According to SevenNet-0 (machine-learned potential), tetragonal BaSrZrTaO₆ (#129) has an average volume per atom of 14.4 Å^3/atom. At the rVV10 level, trigonal HfTaSe₄ (#164) shows an elastic constant C33 of 48.58 GPa, an elastic constant C44 of 13.48 GPa and a Poisson's ratio (Voigt–Reuss–Hill average) of 0.236. At the MS2 level, monoclinic PdSBr (#12) shows a hole effective mass (harmonic mean over directions) of 1.367 mₑ. At the LAK level, monoclinic FeTeSe (#10) (remark: doubtful: it includes the strain energy of another functional's geometry) shows a formation energy from the elements of 0.14 eV atom⁻¹. At the r²SCANh level, Cu2HgSiS4 (I-42m) (at 6 GPa) shows a calculated VBM–CBM gap of 1.63 eV. At the r2SCAN meta-GGA level, L12 Pt₃Al (biaxially strained by -2% in the (111) plane) (remark: doubtful) shows an elastic strain energy of 18.14 meV per atom. According to HSE06 hybrid DFT, UAu2Si2 (P4/nmm) (remark: not the ground state; doubtful: it includes the strain energy of another functional's geometry) has a formation energy from the elements of -0.42 eV atom⁻¹. At the r2SCAN meta-GGA level, rhombohedral Nb₂Zr₂CN₃ (#166) shows a crystallographic density Dx of 7.538 g/cm³, an average nearest-neighbor distance of 2.241 angstrom, a lattice constant a of 3.219 angstrom, a cell length c of 31.10 angstrom and a mean distance d_avg of the 6 nearest atoms from the Nb site of 2.223 angstrom. According to GGA-PBEsol, trigonal AgScSe₂ (#156) has a hole effective mass (harmonic mean over directions) of 0.306 mₑ, a shear modulus (VRH average) of 17.03 GPa, a modulus of elasticity (Hill average) of 47.17 GPa, an elastic constant C11 of 93.40 GPa and an elastic constant C12 of 47.08 GPa. At the GW (G0W0 from HSE06) level, trigonal Zr₃Br₂Cl₄ (#156) shows a calculated direct band gap of 2.199 eV. According to r²SCAN+D3(BJ), VPt2Se3Te3 (P3m1) has a mean density of states in a window of roughly ±0.2 eV centred on EF of 0.393 states/eV per atom, a spin polarization near the Fermi level of 56.14 % and a largest local magnetic moment (spin contribution) of 1.953 Bohr magnetons. At the GGA-PBEsol level, tetragonal BaAg₂SbSi (#107) shows an average volume per atom of 23.5 Å^3/atom. At the SevenNet-0 (machine-learned potential) level, trigonal CaB₂O₃F₂ (#157) shows a min. optical phonon freq. at Γ (imag. as negative) of 112.9 cm-1. At the HSE06 hybrid DFT level, monoclinic CuBSSe (#9) (under 4 GPa pressure) shows a distance from selenium to the furthest atom in its first coordination sphere of 2.059 angstrom and a ΔV/V of -3.464 %. According to GGA-PBEsol, cubic GaGe (#216) (lattice parameters set to SnGe values) has a bulk elastic modulus of 18 GPa. According to GGA-PBEsol, hexagonal Bi₂Si₃O₉ (#176) (under 4 GPa pressure) has a hole effective mass (harmonic mean over directions) of 1.476 mₑ.